Calculated properties

| Compound | Space group | Case | Method | Result |
|---|---|---|---|---|
| WCr2Be4B4 | I4/mmm | no spin | r²SCAN | crystallographic density Dx 6.86 g/cc; E_coh 5.18 eV/atom; electronic density of states at the Fermi level N(EF) 0.396 per eV per atom |
| Ti2TaVN6 | No. 99 | no spin | r²SCAN | crystallographic density Dx 4.80 g/cc; E_coh 6.33 eV/atom |
| CuScO | No. 147 | - | r²SCAN | crystallographic density Dx 5.28 g/cc; signed distance to the hull of all other phases (positive above) 141 meV atom⁻¹; E_coh 5.69 eV/atom; electronic density of states at the Fermi level N(EF) 0.23 per eV per atom |
| Sc3CrC2N2 | No. 194 | - | r²SCAN | crystallographic density Dx 4.54 g/cc; signed distance to the hull of all other phases (positive above) 4 meV atom⁻¹; E_coh 6.33 eV/atom; electronic density of states at the Fermi level N(EF) 0.29 per eV per atom |
| Sr2ZrSe4 | P21/c | - | r²SCAN | crystallographic density Dx 4.93 g/cc; signed distance to the hull of all other phases (positive above) 75 meV atom⁻¹; E_coh 4.73 eV/atom |
| (CH3F)2(Cl2) | No. 14 | - | rev-vdW-DF2 | crystallographic density Dx 1.47 g/cc; signed distance to the hull of all other phases (positive above) 268 meV atom⁻¹ |
| Ba4Mn3O10 | No. 64 | - | r²SCAN | crystallographic density Dx 6.11 g/cc; signed distance to the hull of all other phases (positive above) -10 meV atom⁻¹; E_coh 5.39 eV/atom |
| Mg4(CN2)N2 | No. 62 | - | r²SCAN | crystallographic density Dx 2.74 g/cc; signed distance to the hull of all other phases (positive above) 77 meV atom⁻¹; E_coh 4.51 eV/atom |
| RuNb2O7 | No. 52 | - | r2SCAN+rVV10 | crystallographic density Dx 5.76 g/cc; signed distance to the hull of all other phases (positive above) 82 meV atom⁻¹; E_coh 6.36 eV/atom |
| Sc2GaB2 | No. 47 | - | r²SCAN | crystallographic density Dx 4.48 g/cc; signed distance to the hull of all other phases (positive above) 27 meV atom⁻¹; E_coh 5.44 eV/atom; electronic density of states at the Fermi level N(EF) 0.32 per eV per atom |
| PtSiSb2 | No. 123 | - | r2SCAN+rVV10 | crystallographic density Dx 8.49 g/cc; signed distance to the hull of all other phases (positive above) 240 meV atom⁻¹; E_coh 4.29 eV/atom; electronic density of states at the Fermi level N(EF) 0.39 per eV per atom |
| Cu5Se3 | P21212 | - | r2SCAN+rVV10 | crystallographic density Dx 6.96 g/cc; signed distance to the hull of all other phases (positive above) 27 meV atom⁻¹; E_coh 3.74 eV/atom; electronic density of states at the Fermi level N(EF) 0.70 per eV per atom |
| GeWTe3 | No. 129 | - | r2SCAN+rVV10 | crystallographic density Dx 8.09 g/cc; signed distance to the hull of all other phases (positive above) 349 meV atom⁻¹; E_coh 3.74 eV/atom; electronic density of states at the Fermi level N(EF) 0.63 per eV per atom |
| MoReOs8 | No. 38 | - | r²SCAN | crystallographic density Dx 21.06 g/cc; signed distance to the hull of all other phases (positive above) 31 meV atom⁻¹; E_coh 7.85 eV/atom; electronic density of states at the Fermi level N(EF) 0.64 per eV per atom |
| Na3Ni7Al6O24 | No. 38 | - | r²SCAN | crystallographic density Dx 3.90 g/cc; signed distance to the hull of all other phases (positive above) 67 meV atom⁻¹; E_coh 5.06 eV/atom |
| MgIn2Ga | P63/mmc | - | r²SCAN | crystallographic density Dx 5.58 g/cc; signed distance to the hull of all other phases (positive above) 164 meV atom⁻¹; E_coh 2.28 eV/atom; electronic density of states at the Fermi level N(EF) 0.42 per eV per atom |